Computed values

compound & symmetry & case & method & result \\
\hline
SiSn & Imm2 & +1.2% biaxial strain in the (001) plane & HSE06 & calculated smallest direct gap 0.175 eV \\
CoPt$_2$PdSi$_4$ & Pm, #6 & - & PBE & lattice constant a 5.450 Å; lattice constant b 3.508 Å; lattice constant c 5.995 Å; density 9.678 g/cm³; mean distance to the nearest neighbour 2.371 Å; β of the conventional cell 90.27 ° \\
HfZrGe$_2$Si$_2$ & C2, #5 & - & MACE-MPA-0 (machine-learned potential) & shear modulus (Hill average) 83.07 GPa; Young's modulus (Hill average) 205.1 GPa \\
hexagonal tungsten mononitride & P$\bar{6}$m2, #187 & -1.5% (0001) biaxial strain & PBEsol & density of states within about 0.2 eV of the Fermi level 0.495 states/eV per atom; mean Fermi velocity 7.369 10⁵ m/s; energy relative to the unstrained cell 9.157 meV/atom; mean in-plane stress, positive in tension -10.08 GPa \\
ordered CdSe$_{0.5}$Te$_{0.5}$ & C2/m, #12 & - & PET-MAD-S 1.6 (machine-learned potential) & volume 25.7 Å³ per atom \\
MoGeSi & P4/mmm, #123 & -0.75% (001) biaxial strain & PBEsol & density of states within about 0.2 eV of the Fermi level 0.156 states/eV per atom; energy relative to the unstrained cell 2.503 meV/atom; mean in-plane stress, positive in tension -3.518 GPa \\
Pb$_4$ZnSe$_5$ & I4/mmm, #139 & - & PBEsol & calculated band gap 0.25 eV \\
In3NPAs & P3m1 & - & PET-OMat-S (machine-learned potential) & elastic constant C44 24.39 GPa \\